{"formula": "monoclinic Be2Si2AsP3", "sg": "C2, No. 5", "xc": "HSE06", "largest principal value of the lattice thermal conductivity tensor at 300 K (HSE06, phonon BTE) [W/m-K]": 94.17}